Computed values

compound & system & functional & remark & lg of the lowest-barrier F migration-hop rate in s⁻¹, charge -1, at 100 °C & lg of the lowest-barrier F migration-hop rate in s⁻¹, charge -1, at 250 °C & lg of the lowest-barrier F migration-hop rate in s⁻¹, charge -1, at 400 °C \\
\hline
F_i in a-In-Ga-Zn-O (In:Ga:Zn = 1:3:6) & site-averaged & HISS + transition-state theory with r²SCAN prefactors & a learned potential made the glass; not checked against measurements; a lower hop is often missed; one hop doesn't show how mobile it is; leaves out hops that are too fast for the theory, which lowers the mean & 0.2 & 3.9 & 5.9 \\